Computed values

r²SCAN gives silica (I4_1/amd) a lowest optical phonon at the zone centre (negative if imaginary) of 355.3 cm⁻¹.
GGA-PBEsol gives LiYSe2 (P-3m1) a lowest optical phonon at the zone centre (negative if imaginary) of 124.0 cm⁻¹, a mean electronic relative permittivity of 7.428, a long-wavelength refractive index (mean over directions) of 2.725 and a birefringence (extraordinary less ordinary index) of -0.275.
LDA predicts that sulfur (Cmme) (pressurized to 1 GPa) has a lowest optical phonon at the zone centre (negative if imaginary) of 88.94 cm⁻¹.
PET-OMAD-S (machine-learned potential) gives ZrTiWSi6 (P2) a lowest optical phonon at the zone centre (negative if imaginary) of 127.5 cm⁻¹.